Li5AlS4 (Pmmn)
functional: DFT (r2SCAN)
mh* along a: 0.65 m_e
hole effective mass along c: 3.0 m_e
hole effective mass along the b axis: 7.7 m_e

triclinic LiMnV(PO₄)₂F₂ (P1, #1)
functional: r2SCAN+U
hole effective mass at 14° from the b axis: 32 m_e

trigonal BaMoAsO₆ (P312, #149)
functional: r2SCAN+U
hole eff. mass (ab plane): 3.0 m_e
hole effective mass along c: 20 m_e

triclinic C₁₂H₂₅NO₅ (P1, #1)
functional: r2SCAN+rVV10
hole effective mass at 8° from the b axis: 1.5 m_e
m* of holes at 8° from the normal to (100): 5.8 m_e

Li8NbO6 (P-1)
functional: DFT (r2SCAN)
mh* along [110]: 3.2 m_e
hole effective mass along a direction 2° from [101]: 7.5 m_e

MgZnSe2 (Pmn21)
functional: r2SCAN+rVV10
mh* along a: 0.85 m_e
hole effective mass along c: 1.2 m_e
hole effective mass along the b axis: 1.9 m_e

La3MnGaSe7 (P63)
functional: r2SCAN+rVV10
hole eff. mass (ab plane): 2.0 m_e
hole effective mass along c: 2.8 m_e

triclinic C₁₃H₂₀ClGaN₂O₂ (P-1, #2)
functional: r2SCAN+rVV10
hole effective mass along the b axis: 8.0 m_e

Fr4RhO5 (I4)
functional: DFT (r2SCAN)
hole eff. mass (ab plane): 19 m_e
hole effective mass along c: 43 m_e

tetragonal AgCuIn₂Se₄ (I-4, #82)
functional: r2SCAN+rVV10
hole eff. mass (ab plane): 0.82 m_e
hole effective mass along c: 0.70 m_e

tetragonal Rb₂PbZnO₄ (I-4, #82)
functional: DFT (r2SCAN)
hole eff. mass (ab plane): 2.4 m_e
hole effective mass along c: 0.92 m_e

orthorhombic (NO₂)IrF₆ (Cmmm, #65)
functional: r2SCAN+rVV10
hole effective mass along c: 39 m_e

rhombohedral Ba(NH₃)₂Br₂ (R-3m, #166)
functional: r2SCAN+rVV10
hole eff. mass (ab plane): 3.2 m_e
hole effective mass along c: 0.83 m_e

CsCaZrF7 (Cmcm)
functional: DFT (r2SCAN)
hole effective mass along the b axis: 8.3 m_e
mh* along a: 15 m_e

rhombohedral NiSc₇I₁₂ (R-3, #148)
functional: r2SCAN+rVV10
hole eff. mass (ab plane): 7.3 m_e
hole effective mass along c: 12 m_e

trigonal NaPbYCl₆ (P-31c, #163)
functional: r2SCAN+rVV10
hole eff. mass (ab plane): 0.83 m_e
hole effective mass along c: 0.85 m_e